First-principles data

Within r2SCAN+rVV10, the short-circuited W(110)/Pca2_1-Hf0.5Zr0.5O2(001)/W(110) heterostructure (8 cation planes thick, ordered alloy, bcc W strained to fit the film, abrupt single-domain model, polarization counted from cubic fluorite, with Nb in place of all the outermost cations and 1/2 O added for each outermost cation at its top interface, polarized toward the top interface, planes counted from the interface that the polarization points away from) (remark: not checked against measurements) is found to have an average atoms-in-molecules (AIM) charge per cation in cation layer 7 of 2.66 e and an average atoms-in-molecules (AIM) charge per cation in cation layer 8 of 2.30 e. Within r2SCAN+rVV10, the short-circuited Mo(110)/Pca2_1-Hf0.5Zr0.5O2(001)/Mo(110) heterostructure (8 cation planes thick, ordered alloy, bcc Mo strained to fit the film, abrupt single-domain model, polarization counted from cubic fluorite, polarized from bottom to top, with one O vacancy between cation planes 3 and 4 from the bottom, on a site that is threefold in the bulk, one per 79 Å², neutral cell, planes counted from the interface that the polarization points away from) (remark: not checked against measurements; the defect is spread over several sites) is found to have an average atoms-in-molecules (AIM) charge per cation in cation layer 7 of 2.66 e and an average atoms-in-molecules (AIM) charge per cation in cation layer 8 of 2.24 e. Within r2SCAN+rVV10, a P4mm BaTiO3(001) slab between two RuO2-terminated SrRuO3(001) electrodes held at the same potential (17 cation layers, BaO-terminated, -2% biaxial strain, cubic perovskite SrRuO3 strained to match the film, abrupt interfaces, single domain, layers numbered from the interface the polarization points away from) (remark: not checked against measurements) is found to have an average atoms-in-molecules (AIM) charge per cation in cation layer 7 of 1.56 e, an average atoms-in-molecules (AIM) charge per cation in cation layer 8 of 2.29 e, an average atoms-in-molecules (AIM) charge per cation in cation layer 9 of 1.56 e, an average atoms-in-molecules (AIM) charge per cation in cation layer 10 of 2.29 e, an average atoms-in-molecules (AIM) charge per cation in cation layer 11 of 1.56 e and an average atoms-in-molecules (AIM) charge per cation in cation layer 12 of 2.29 e.